Q: What does r²SCAN give for quaternary Heusler VFeCoSi (lattice parameters set to VFeCoGa values)?
A: The lowest optical phonon frequency at Γ (imaginary shown as negative) is 214.5 cm^-1.

Task: estimate the PBEsol result for Ti4HfC4 (I4/m).
Answer: incompressibility 217 GPa